Simulation summary

We ran PET-OMAD-S (machine-learned potential) on YGaN2 in P-4m2, tetragonal (-2% biaxial strain in the (001) plane) and found that its energy relative to the unstrained cell is 5.908 meV/atom and its mean in-plane stress, positive in tension is -2.973 GPa.